Computed values

We ran HSE06-D3(BJ)//r2SCAN+rVV10 with a ωB97M-V cluster correction on the etch step (*Si)3SiBr + HF(g) → (*Si)3SiF + HBr(g) (HF replacing Br) on bromine-terminated silicon (111) with one Si-Br bond per top-layer atom (lateral cell size: 1.15 nm²) (remark: r2SCAN+rVV10 missed its lab check on barriers; a higher saddle may lie on the way) and found that its activation energy from the adsorbed state is 1.89 eV, its E$_{TS}$ (relative to separated reactants) is 1.72 eV and its backward activation energy E$_{a}$,b (adsorbed products as reference) is 2.07 eV. We ran r2SCAN+rVV10//rev-vdW-DF2 on the reaction C2* → 2 C* on N/Ti-terminated TiN(100) (remark: not checked against measurements) and found that its energy change of the surface reaction, each species adsorbed on its own is 1.13 eV. We ran DFT-r2SCAN on an O atom (bonded to 1 Ga and 3 Zn; to 1 Ga and 2 Zn without the defect; 2.74 Å from the defect) at interstitial H (charge -1; as H on metal; nearest metals Zn at 1.6 Å, Zn at 1.8 Å, In at 2.7 Å, Zn at 3.2 Å and Zn at 3.6 Å) in non-crystalline InGaZnO$_{4}$ formed by cooling at 270 kelvin per picosecond (remark: such values missed their lab check; a learned potential made the glass; the structure isn't a minimum in HSE06; usually not the lowest form at this charge) and found that its C_Q(¹⁷O) is -3.87 MHz and its quadrupolar asymmetry is 0.18. We ran CCSD(T)//ωB97X-D3(BJ) on the gas-phase dissociative ionization e⁻ + GeH(NMe2) → GeH⁺ + NMe2 + 2 e⁻ (remark: not checked against measurements) and found that its thermodynamic threshold energy at 0 K is 11.18 eV. We ran DFT-HSE06 on the point defect Al$_\text{In}$ in c-In$_{2}$O$_{3}$ (charge +1, spin 1/2, on the In site with 6 O at a mean 2.19 Å, about C2 symmetry, nucleus: In with 6 O at 2.12 to 2.24 Å, 5.1 Å from the atom with the most spin, mean of 2 alike) (remark: the isotropic part lacks core polarization) and found that its ¹¹⁵In isotropic hyperfine constant is -8.37 MHz and its anisotropic ¹¹⁵In hyperfine interaction constant b (A∥ = a + 2b) is 0.37 MHz. When an O vacancy with added N near the interface of monoclinic HfO2(001) on amorphous SiO2 (0.2 Å into the monoclinic HfO2 from interface 1) is calculated with DFT-r2SCAN (remark: one site in one model; a lower electronic state wasn't relaxed; includes a wider rearrangement of the stack; the same calculation in HSE06 missed its lab check), the height of the +3/+2 charge-state transition level above the valence band maximum of monoclinic HfO$_{2}$ is 0.57 eV. When the reaction GaCl3(g) + H* → GaCl2* + HCl(g) (exchange with a surface group; the two bonds swap partners) at a surface Ge atom next to Ge on H-covered Si(001)-2×1 (2.36 nm² simulation cell) is calculated with rev-vdW-DF2//r2SCAN+rVV10 (remark: not checked against measurements), the E$_{ads}$ before reaction (negative = bound) is -0.65 eV, the E(separated products) − E(separated reactants) is -0.07 eV, the ΔE$_{rxn}$ from the separated reactants to the adsorbed products, prior to desorption is -0.38 eV and the desorption energy of the gas-phase product is 0.31 eV. We ran DFT-r2SCAN on a Zn atom (bonded to 5 O; 2.34 Å from the defect) at interstitial H (charge -1; as a hydroxyl; nearest metals Zn at 2.3 Å, Zn at 2.3 Å, Zn at 2.6 Å, Zn at 2.7 Å and Zn at 2.9 Å) in amorphous oxide of In and Zn in the atomic ratio 1:5 (remark: not checked against measurements; a learned potential made the glass; it may ionize in a larger cell; metals trap two of the electrons, and in HSE06 such forms are almost never as stable as charge +1; without the cell's charged background, about 0.2 eV higher per unit of positive charge; with the core hole its sign may differ) and found that its Zn 1s XPS binding energy shift (initial-state approximation) referenced to the mean of all Zn sites in the defect-free film is -0.39 eV and its initial-state Zn 1s core-level shift (CLS) from the same atom's binding energy in the pristine structure is -0.17 eV. When a C atom (bonded to 3 H and Pt; 5.4 Å above the adsorbate-free surface's top heavy atom) of intact adsorbed Pt(MeCp)Me3 on Ir(111)-(2×2)-O (θ = 1/4, fcc sites) (surface coverage 0.98 nm⁻²) is calculated with r2SCAN ΔSCF on r2SCAN+rVV10 geometries (remark: its lab check passed, but had no case like this; a charge-transfer final state, so the main line may lie higher), the binding energy E$_{b}$ of the carbon 1s level with respect to the Fermi energy after calibration to one experimental line is 284.13 eV. We ran transition-state theory on rev-vdW-DF2//r2SCAN+rVV10 on the reaction Hf(OiPr)4 → C12H27HfO4* + H* (by C-H scission; Hf(OiPr)4 = tetraisopropoxohafnium) at a full inhibitor layer of (dimethylamino)trimethylsilane (bound by SiMe3(NMe2) → SiC5H14N* + ½ H2; 1.9 per nm²), less one molecule per cell, on bare Ru(0001) (1.57 nm² cell, gas at 10 Pa) (remark: not checked against measurements; with estimated vibrations) and found that its activation energy for reaction out of the adsorbed state from the Arrhenius equation at 250 °C is 0.82 eV, its log10(k/s⁻¹) from the adsorbed state at 250 °C is 5.2, its log10 of the rate constant of the reverse reaction in s⁻¹ at 250 °C is 5.8 and its decadic logarithm of the reaction probability per incident molecule at 250 °C is -0.4. When the gas-phase dissociative ionization e⁻ + SnF4(thf) → SnF3(thf)⁺ + F + 2 e⁻ (thf: tetrahydrofuran) is calculated with PBE0-D3(BJ)//ωB97X-D3(BJ) (remark: not checked against measurements), the thermodynamic threshold energy at 0 K is 12.03 eV. We ran DFT-r2SCAN on a Zn atom (bonded to 4 O at 1.95 to 2.11 Å) in amorphous Ga-Zn oxide (Ga:Zn = 2:1) (defect-free, quenched sample 2) (remark: such values missed their lab check; a learned potential made the glass) and found that its C_Q (e²qQ/h) of ⁶⁷Zn is 24.0 MHz and its quadrupolar asymmetry is 0.51. We ran DFT-PBEsol on the Σ11 (332)[1-10] symmetric tilt grain boundary in diamond-cubic Ge (remark: not checked against measurements; may depend on the cell's size) and found that its GBE (grain boundary energy) is 0.304 J/m2. When S in place of one Co atom in the top plane of the ferromagnetic Co(0001) surface is calculated with BEEF-vdW on rescaled rev-vdW-DF2 geometries (remark: the same calculation in rev-vdW-DF2 missed its lab check on pure metals), the ΔE$_{subst}$ with H$_{2}$S(g) → S + H$_{2}$(g) as the S source and ferromagnetic Co(s) as the Co sink is -0.94 eV and the energy change on moving the impurity to this site from an equivalent site 4.0 Å below the surface is -1.75 eV. When a 180° domain wall lying on (11-20) in R3c LiTaO$_{3}$ (Y wall, both axes perpendicular to the polar direction strained by +2%) is calculated with r2SCAN+rVV10, the mean Li bond length in the bulk-like region of a domain is 2.188 Å, the mean Ta bond length in the bulk-like region of a domain is 1.994 Å, the average bond length of Li at the domain wall is 2.207 Å, the average bond length of Ta at the domain wall is 1.989 Å, the average bond distance around Li in the transition state of domain-wall migration is 2.199 Å and the average bond distance around Ta in the transition state of domain-wall migration is 1.989 Å. We ran RPBE on aluminum substituted for molybdenum at the (114)[1-10] symmetrical tilt grain boundary in C11b-structured MoSi$_{2}$ (0.81 nm² per solute atom) (remark: not checked against measurements) and found that its segregation energy at the most stable site, relative to a substitutional site in bulk MoSi$_{2}$ (negative = favorable segregation) is -1.60 eV. We ran RPBE//rev-vdW-DF2 on CCHCHCCHC(C)O on Rh(211) (remark: the same calculation in rev-vdW-DF2 missed its lab check) and found that its energy of formation from CH$_{4}$(g), H$_{2}$O(g) and H$_{2}$(g) is 10.36 eV. We ran ωB97X-D3(BJ) on the product complex (PC) of MoO$_{2}$Br$_{2}$(g) + Si(NH$_{2}$)$_{3}$(g) → MoO$_{2}$Br(g) + SiBr(NH$_{2}$)$_{3}$(g) (doublet; second reactant: a molecular model of a K centre, which is a threefold Si with an unpaired electron; surface modeled: silicon nitride) and found that its molar entropy at 298 K and 1 bar referenced to the isolated reactants is -178.2 J/(mol K), its d(Mo–N) of the additional bond between the reactants is 2.16 Å, its Mo-N Mayer bond order (extra bond between the reactants) is 0.55, its Hirshfeld fragment charge (first reactant) is -0.43 e and its net spin population on the first reactant fragment is 0.95. When NbCl5 adsorbed on bare anatase TiO2(101) (coverage 0.86 per nm², intact) is calculated with ωB97M-V//r2SCAN+rVV10 (remark: not checked against measurements; at best metastable, as a reacted form is lower in r2SCAN+rVV10), the E$_{ads}$ (negative for stable adsorption) is -2.16 eV. We ran r2SCAN ΔSCF on r2SCAN+rVV10 geometries on a Mo atom (bonded to O and 4 Cl, and to O of the surface) of intact adsorbed MoOCl4 on OH-terminated α-quartz SiO$_{2}$(0001) with 9.7 OH nm⁻² as geminal silanols (surface coverage 0.70 nm⁻²) (remark: its lab check passed, but had no case like this; its calibration, in a metal, may not carry over; less sure, as electrons probably drifted into a level that the hole pulls down; functionals disagree widely; less sure for a transition metal in a compound) and found that its Mo 3d5/2 XPS peak position on a binding-energy scale zeroed at the adsorbate-free surface's vacuum level and calibrated with one measured line is 239.28 eV. When a-In-Ga-Zn-O (In:Ga:Zn = 2:1:3) containing an H_i defect (charge -1, H bonded to an O whose neighbours are Zn at 2.00 Å, In at 2.16 Å, In at 2.29 Å, next O at 1.49 Å from the H) is calculated with DFT-r2SCAN (remark: a learned potential made the glass; this method's wavenumbers just missed their lab check), the harmonic ν(O-H) is 2794 1/cm, the r(O–H) is 1.010 Å and the Bader net charge on hydrogen is 0.63 e. We ran LAK on cubic CdO$_{4}$Pd$_{3}$ (Pm-3n) (cell and coordinates from the r²SCAN meta-GGA) (remark: it has a gap, or nearly one, in some functional, so may be no metal) and found that its average Fermi velocity is 1.93 ×10⁵ m/s. We ran r2SCAN+rVV10 with PBEsol's Born charges and ε∞ on Al-substituted rutile TiO$_{2}$ (8-f.u. supercell, 2 Al_Ti, 1 oxygen vacancy) (lowest arrangement found, (110) film strained 50% of the way to the lattice of MoO2, space group Cm, the ideal rutile cell's axes a ≤ b, single domain at 0 K and fixed strain) (remark: this method missed its lab check; the cell is polar, so this may be a frozen ferroelectric's response; undoped rutile TiO2 comes out much too soft) and found that its lowest principal value of the static dielectric constant κ is 38.3, its second-largest principal static dielectric constant is 47.7 and its static dielectric constant κ along the highest-permittivity principal axis is 96.0. We ran DFT-r2SCAN on Ca-Ge co-doped wurtzite GaN with 25% Ca and 25% Ge on the cation sites (relaxed lattice parameters and positions (zero stress), one Ga$_{24}$Ca$_{12}$Ge$_{12}$N$_{48}$ SQS, no configurational averaging) (remark: the same calculation in HSE06 missed its lab check) and found that its calculated band-gap energy (counting any defect levels) is 1.06 eV. We ran vdW-DF2 on the NH$_{3}$/CoSi$_{2}$(111) adsorption system, bare substrate with Si-Co-Si trilayer termination (molecularly adsorbed at 0.91 per nm²) and found that its length of the shortest adsorbate-to-surface N-Si bond is 2.07 Å. We ran r2SCAN-D4//ωB97X-D3(BJ) on electron attachment to an isolated Mg(SiH$_{3}$)$_{2}$ molecule with dissociation into neutral Mg(SiH$_{3}$) and the SiH$_{3}$⁻ anion (remark: not checked against measurements) and found that its thermodynamic threshold energy at 0 K is 1.04 eV. We ran TASK on r2SCAN+rVV10 geometries on a shorted SrRuO$_{3}$(001)/BaTiO$_{3}$(001)/SrRuO$_{3}$(001) MFM stack (tetragonal P4mm ferroelectric, SrO electrode termination) (ferroelectric thickness 17 cation layers, TiO$_{2}$ terminal planes, -0.6% strain along both in-plane axes, cubic perovskite SrRuO$_{3}$ contacts strained to match the film, ideally abrupt interfaces, one domain) (remark: the same calculation in r2SCAN+rVV10 missed its lab check; sensitive to spin; includes any change in the interface's bonding) and found that its Φ$_{n}$(P away from electrode) − Φ$_{n}$(P toward electrode) is 0.99 eV. We ran rev-vdW-DF2//r2SCAN+rVV10 on the reaction Zr* + 4 F* + SiCl4(g) → Zr vacancy + ZrF3Cl(g) + SiFCl3(g) at a top Zr atom (originally bonded to already come out onto the surface, 6.4 Å from its site, and has 6 F) on m-ZrO$_{2}$(-111) fluorinated to 18.0 F per nm² (reconstructed surface, 1.33 nm² cell) (remark: r2SCAN+rVV10 missed its lab check on which materials etch; the surface has many rebuilt forms, and lower ones may exist; the surface is metastable, as it has a lower form) and found that its overall energy of reaction per atom etched is 1.76 eV. When an O atom (neighbours In at 2.15 Å (which has 5 O), In at 2.23 Å (5 O), In at 2.27 Å (6 O), In at 2.27 Å (6 O)) in amorphous mixed oxide of indium, gallium and zinc in the atomic proportions 2:1:1 (undefected host, quenched structure no. 7) is calculated with r2SCAN ΔSCF (remark: not checked against measurements; a learned potential made the glass), the ΔE$_{B}$(O 1s) with respect to the pristine-film O average is -0.25 eV. When NiAl (CsCl prototype), Σ3 (112)[1-10] symmetric tilt grain boundary, P on Al site (replacing the least crowded aluminum atom, one solute atom for every 0.80 nm²) is calculated with DFT-r2SCAN (remark: not checked against measurements), the E$_{seg}$ relative to a substitutional site in bulk NiAl (negative if bound) is -0.09 eV. We ran rev-vdW-DF2 on the reaction H2* → 2 H* on Al-terminated θ-CuAl2(001) precovered with 2.7 (Cp) per nm² (periodic surface cell of 1.83 square nanometres) (remark: this method missed its lab check on clean surfaces' barriers) and found that its activation energy (E$_{a}$) relative to the adsorbed reactant state is 1.06 eV, its reverse E$_{a}$ relative to isolated adsorbed products is 1.04 eV and its transition-state energy relative to the gas-phase reactant is 0.98 eV. When a Cl atom (in ClMoO2; bonded to Mo) of the adsorbed product of the step O-H* + MoO2Cl2 → O-MoO2Cl* + HCl on hydroxylated rutile SnO2(110), with 4.7 terminal OH and 4.7 bridging OH per nm² (coverage 0.78 per nm²) is calculated with r2SCAN on r2SCAN+rVV10 geometries (remark: the product may have lower forms), the net Bader charge of the chlorine atom in the ground state is -0.53 e, the Q$_{Bader}$ of Cl (final state, incl. core-hole charge) is 0.12 e and the screening electrons gained by the adsorbate with the core hole (Bader count, which overstates charge transfer) is 0.22.